Calculated properties

amorphous In-Ga-Zn oxide (In:Ga:Zn = 4:2:3), O atom (bonded to 4 In; 3.17 Å from the defect) at an O vacancy holding two H (charge +2; as one H on metal and a hydroxyl; the missing O was bonded to 3 In; nearest metals In at 2.0 Å, In at 2.2 Å, In at 2.2 Å, Ga at 3.0 Å and Zn at 3.1 Å) by r2SCAN (remark: not checked against measurements; a learned potential made the glass; without the cell's charged background, about 0.2 eV higher per unit of positive charge; with the core hole its sign may differ) => O 1s binding energy shift in the initial-state approximation, relative to the O mean in the pristine film -0.13 eV, ΔE_B(O 1s, initial state) with respect to the same site in the defect-free cell 0.31 eV
individual iridium atom adsorbed on the (100) surface of copper under an equibiaxial compressive strain of 1.5% by PBEsol (remark: not checked against measurements) => E_a for hopping along the fast-diffusion direction 1.139 eV, adatom–surface atom exchange barrier, E_ex 0.866 eV
Nb(CH₃)₂(ads) → Nb(CH₃)(ads) + CH₃(ads) on NbSi₂(101̄2) with Si termination by harmonic transition-state theory on RPBE//rev-vdW-DF2 (remark: a bond is so stretched that an adsorbate may be little more than its pieces) => lg(k_fwd/s⁻¹) at 200 °C 13.0, lg(k_fwd/s⁻¹) at 300 °C 13.1, lg(k_fwd/s⁻¹) at 400 °C 13.1
the transition state of the gas-phase reaction Hf(CH3O)3Cp + cyclo[NHSiH2NHSiH2] → Hf(cyclo[NSiH2NHSiH2])(CH3O)2Cp + CH3OH, singlet path; second reactant: a molecular model of a silazane ring of two Si; surface modeled: silicon nitride by ωB97X-D3(BJ) => magnitude of the imaginary wavenumber 471 1/cm, Hirshfeld group charge Q of the atoms originating from the first reactant 0.16 e
amorphous Ga-Zn oxide (Ga:Zn = 1:1), Ga atom (bonded to 4 O at 1.81 to 1.87 Å), defect-free, quenched sample 2 by HSE06 on r²SCAN geometries (remark: such values missed their lab check; a learned potential made the glass) => C_Q(⁷¹Ga) 23.0 MHz
W-terminated WC-type WC(0001) / fcc Cu(111) junction, stack given from the bottom upwards, 3:4 matched surface cells, coherency strain up to 0.1%, azimuthal misorientation 30° between successive crystals' close-packed rows by r2SCAN (remark: an idealized interface) => net Bader charge of the lower WC layer normalised by area 2.3 e/nm², Bader charge per area on the upper Cu (positive = electron loss) -2.3 e/nm²
a-HfO₂ (6.7 OH/nm²), reaction O-H* + Hf(NEtMe)4 → O-Hf(NEtMe)3* + HNEtMe (Hf(NEtMe)4 = tetrakis(ethylmethylamido)hafnium) at a full inhibitor layer of bis(dimethylamino)dimethylsilane (bound by SiMe2(NMe2)2 + H* → SiC4H12N* + C2H7N; 1.7 per nm²), lateral cell area 1.19 nm², under 10 Pa of gas by transition-state theory on HSE06-D3(BJ)//r²SCAN+rVV10 (remark: not checked against measurements; a surface atom is drawn up, over an unknown barrier; an unconfirmed saddle; one patch of a glass that a learned potential made; with estimated vibrations) => Arrhenius activation energy of the reaction from the adsorbed state at 250 °C 1.78 eV, log10[k(250 °C)/s⁻¹] for the adsorbed precursor state reacting -6.1, log10 of the backward rate constant (s⁻¹) at 250 °C 3.5, log10 of the reaction probability at 250 °C -16.6
formation of rearranged Hf(SH)₃⁻ and neutral SH by DEA to gaseous Hf(SH)₄ by B2GP-PLYP-D3(BJ)//ωB97X-D3(BJ) (remark: not checked against measurements) => thermochemical onset at 0 K 0.61 eV
electron-induced dipolar dissociation of gaseous SbCl₅ into Cl⁻ and SbCl₄⁺ by ωB97M-V//ωB97X-D3(BJ) (remark: not checked against measurements) => thermochemical onset at 0 K 7.00 eV
Ru(0001), with a full layer of H in fcc hollows by r²SCAN+rVV10 => WF 5.06 eV
reaction Ti(N(CH3)2)2Cl2* → Ti(CH3NCH2)(N(CH3)2)Cl2* + H* on Si-terminated C54-TiSi2(111) by rev-vdW-DF2 (remark: this method missed its lab check; the barrier may be too low, as DFT didn't follow the whole path) => barrier height from the adsorbed reactant to the transition state 1.23 eV, transition-state energy referenced to the vapor-phase reactant -0.50 eV
the reaction Mo(PhEt)2* → Mo(cyclo[C(CHCH3)CHCHCHCHCH])(PhEt)* + H* on Mo(110) precovered with 9.1 O per nm², 1.75 nm² cell, PhEt: ethylbenzene by harmonic transition-state theory on rev-vdW-DF2 (remark: this method missed its lab check on clean surfaces' barriers; any barrier to entering the layer is left out) => log10 of the reactive sticking probability at 300 °C, assuming no blocking by the layer 0.0